DFT results

Crystal & Space group & Case & Functional & Remark & Result \\
\hline
Zn_i in amorphous ZrO$_{2}$ & - & in the +2 charge state, mean over the most stable site of each cell & r2SCAN meta-GGA & a learned potential made the glass & Bader charge of Zn 1.33 e; net spin moment 0 μB \\
TiC & Fm-3m & Zn on C's site & r2SCAN meta-GGA & - & Bader charge of Zn -0.44 e; magnetic moment of Zn 0.0 μB; relaxation volume 11.0 Å³; shortest Zn-Ti distance 2.39 Å; shortest Zn-C distance 3.06 Å \\
Zn single atom + 2 V_Se (adjacent, both top layer) in free-standing 1H-WSe$_{2}$ monolayer & - & landing site when arriving from above & r2SCAN+rVV10 & - & Bader charge of Zn 0.19 e; Hirshfeld moment of Zn 0.00 μB; net spin moment 0 μB; shortest Zn-W distance 2.54 Å \\
ZnSe & F$\bar{4}$3m, No. 216 & - & r2SCAN meta-GGA & - & Bader charge of Zn (on the site beside 4 Se) 0.82 e; Bader charge of Se (on the site beside 4 Zn) -0.82 e \\
fluorinated wurtzite ZnO(10-10), with 11.9 F per nm² & - & surface Zn atom (bonded to 3 O and F; 2.6 Å below the surface's top heavy atom; one of 4 alike) & r2SCAN on r2SCAN+rVV10 geometries & the surface is metastable, as it has a lower form & Bader charge of Zn (ground state) 1.29 e; Bader charge of Zn (with the core hole, counting its charge) 1.89 e \\
clean NiSi(010) (Pnma setting, b the shortest axis) & - & Zn atom (bonded to 2 C, and to 2 Si and Ni of the surface) of intact adsorbed ZnMe2, adsorbed at an areal density of 0.89/nm² & r2SCAN on r2SCAN+rVV10 geometries & the thin slab distorts; the surface is metastable, as it has a lower form; at best metastable, as a reacted form is lower & Bader charge of Zn (ground state) 0.61 e; Bader charge of Zn (with the core hole, counting its charge) 1.03 e; adsorbate's gain of Bader electrons with the core hole (which overstates the charge transfer) 0.66 \\
InGaZnO$_{4}$ & P2/m, No. 10 & nitrogen–hydrogen defect pair (N$_\text{O}$–H$_\text{i}$), q = 0 defect on the O lattice site having 2 Ga at d = 1.90 Å and 2 Zn at d = 1.99–2.34 Å, Ga/Zn row-ordered model & r2SCAN meta-GGA & - & Bader charge of Zn (one atom 2.0 Å from the defect's centre) 1.29 e; Bader charge of Ga (mean over 2 atoms 2.0 Å from the defect's centre) 1.87 e; Bader charge of O (one atom 2.4 Å from the defect's centre) -1.28 e; Bader charge of O (mean over 2 atoms 2.5 Å from the defect's centre) -1.31 e; Bader charge of In (one atom 2.8 Å from the defect's centre) 1.91 e; Bader charge of Zn (one atom 3.1 Å from the defect's centre) 1.33 e \\
RuAl & Pm$\bar{3}$m, No. 221 & ruthenium-site zinc & r2SCAN meta-GGA & - & Bader charge of Zn -0.39 e; magnetic moment of Zn 0.0 μB; relaxation volume 1.6 Å³; shortest Zn-Al distance 2.69 Å; shortest Zn-Ru distance 2.91 Å \\
W & Im-3m & Zn on W's site at the top of the slip by 1/2[11-1] on (112) & r2SCAN meta-GGA & - & Bader charge of Zn (on the site nearest the fault plane) -0.14 e; distance from Zn to its nearest atom (on the site nearest the fault plane) 2.682 Å; Bader charge of Zn (far from the fault) 0.00 e; distance from Zn to its nearest atom (far from the fault) 2.764 Å; relaxation volume (far from the fault) -1.7 Å³ \\
Zn_i in amorphous Si$_{4}$O$_{5}$N$_{2}$ & - & in the +1 charge state, mean over the most stable site of each cell & r2SCAN meta-GGA & a learned potential made the glass; charge or spin leaves the guest in some cells & Bader charge of Zn 0.92 e; net spin moment 1 μB \\
densified a-SiO$_{2}$ with one extra Zn atom & - & in the +1 charge state, mean over the most stable site of each cell & r2SCAN meta-GGA & the glass is a bond-switching model & Bader charge of Zn 0.82 e; net spin moment 1 μB \\
clean Mo(110) & - & Zn atom (in C2H5Zn; bonded to C, and to 3 Mo of the surface) of the adsorbed product of the step ZnEt2 → ZnEt* + Et*, adsorbed at an areal density of 0.89/nm² & r2SCAN on r2SCAN+rVV10 geometries & the product may have lower forms & Bader charge of Zn (ground state) 0.21 e; Bader charge of Zn (with the core hole, counting its charge) 0.37 e; adsorbate's gain of Bader electrons with the core hole (which overstates the charge transfer) 0.88 \\
one Zn atom on free-standing monolayer 1H-TaS2 with O in place of one S of the upper face & - & where it lands from below & rev-vdW-DF2 & - & Bader charge of Zn 0.79 e; Hirshfeld moment of Zn 0.00 μB; net spin moment 0 μB; shortest Zn-S distance 2.31 Å; shortest Zn-Ta distance 2.88 Å \\
extra zinc atom in CH$_{2}$-bridged organosilicate glass (SiCOH) with a CH$_{2}$ bridge fraction of 0.25 & - & charge state 0, averaged over cells & r2SCAN meta-GGA & the glass is a bond-switching model & Bader charge of Zn (at the transition state of migration) 0.66 e; net spin moment (at the transition state of migration) 0 μB; distance from Zn to its nearest atom (at the transition state of migration) 1.52 Å; strain energy of the glass (at the transition state of migration) 4.15 eV \\
Pt & Fm$\bar{3}$m, No. 225 & Zn on Pt's site at the intrinsic stacking fault on (111) & r2SCAN meta-GGA & - & Bader charge of Zn (on the site nearest the fault plane) 0.80 e; distance from Zn to its nearest atom (on the site nearest the fault plane) 2.756 Å; Bader charge of Zn (far from the fault) 0.81 e; distance from Zn to its nearest atom (far from the fault) 2.747 Å; relaxation volume (far from the fault) -2.0 Å³ \\
GaN & P6$_{3}$mc, No. 186 & Zn on Ga's site at the inversion domain boundary of the type IDB* on (10-10), charge state -1 & r2SCAN meta-GGA & - & Bader charge of Zn (on the site nearest the fault plane) 1.12 e; distance from Zn to its nearest atom (on the site nearest the fault plane) 1.987 Å; Bader charge of Zn (far from the fault) 1.12 e; distance from Zn to its nearest atom (far from the fault) 2.018 Å \\
Zn_i in amorphous Al$_{3}$O$_{3}$N & - & in the 0 charge state, mean over the most stable site of each cell & r2SCAN meta-GGA & a learned potential made the glass & Bader charge of Zn -0.01 e; net spin moment 0 μB \\
single Zn atom on freestanding 1T-SnS$_{2}$ monolayer with one S vacancy in the top S layer & - & landing site when arriving from above & r2SCAN+rVV10 & - & Bader charge of Zn 0.62 e; Hirshfeld moment of Zn 0.00 μB; net spin moment 0 μB; shortest Zn-S distance 2.37 Å; shortest Zn-Sn distance 2.73 Å \\
clean Ge(100)-p(2×2) with buckled dimers & - & Zn atom (in C2H5Zn; bonded to C, and to Ge of the surface) of reacted ZnEt2 (split into C2H5Zn (on Ge) and C2H5 (on Ge)), adsorbed at an areal density of 0.78/nm² & r2SCAN on r2SCAN+rVV10 geometries & other products may be lower & Bader charge of Zn (ground state) 0.54 e; Bader charge of Zn (with the core hole, counting its charge) 0.88 e; adsorbate's gain of Bader electrons with the core hole (which overstates the charge transfer) 0.50 \\
single Zn atom on suspended single-layer GaSe with one V_Se in the top face & - & landing site when arriving from above & r2SCAN+rVV10 & - & Bader charge of Zn 0.01 e; Hirshfeld moment of Zn 0.00 μB; net spin moment 0 μB; shortest Zn-Ga distance 3.73 Å \\
an extra Zn atom in fluorosilicate glass (SiOF) with 7% F & - & charge 0, mean over cells & r2SCAN meta-GGA & the glass is a bond-switching model & Bader charge of Zn (at the start of migration) 0.10 e; net spin moment (at the start of migration) 0 μB; distance from Zn to its nearest atom (at the start of migration) 3.13 Å; strain energy of the glass (at the start of migration) 0.01 eV \\
Zn_i in amorphous MgAl$_{2}$O$_{4}$ & - & charge state +2, averaged over cells & r2SCAN meta-GGA & a learned potential made the glass & Bader charge of Zn (at the start of migration) 1.29 e; net spin moment (at the start of migration) 0 μB; distance from Zn to its nearest atom (at the start of migration) 1.98 Å; strain energy of the glass (at the start of migration) 2.92 eV \\
GaP & F$\bar{4}$3m, No. 216 & Zn on Ga's site at the intrinsic stacking fault on (111), charge state -1 & r2SCAN (VASP) & - & Bader charge of Zn (on the site nearest the fault plane) 0.6 e; shortest Zn-P distance (on the site nearest the fault plane) 2.356 Å; displacement of Zn off its site (on the site nearest the fault plane) 0.00 Å; Bader charge of Zn (far from the fault) 0.6 e; shortest Zn-P distance (far from the fault) 2.350 Å; displacement of Zn off its site (far from the fault) 0.00 Å \\
one Zn atom on a free-standing 1H-MoS$_{2}$ sheet with a MoS3 vacancy complex cut from the top side, three S neighbours of the missing Mo being absent & - & landing site when arriving from above & r2SCAN+rVV10 & - & Bader charge of Zn 0.61 e; Hirshfeld moment of Zn 0.00 μB; net spin moment 0 μB; shortest Zn-S distance 2.26 Å; shortest Zn-Mo distance 2.82 Å \\